{"compound": "La2AsTe", "space_group": "R-3m", "method": "r2SCAN", "shear modulus [GPa]": 35, "Young's modulus [GPa]": 90}